First-principles data

| compound | space group | functional | result |
|---|---|---|---|
| NaMg2AlTe4 | I-42m | HSE12s | calculated band gap 3.05 eV |
| Cd₂HgS₂Se | #1 | HSE06+D3(BJ) | formation energy -0.57 eV/atom |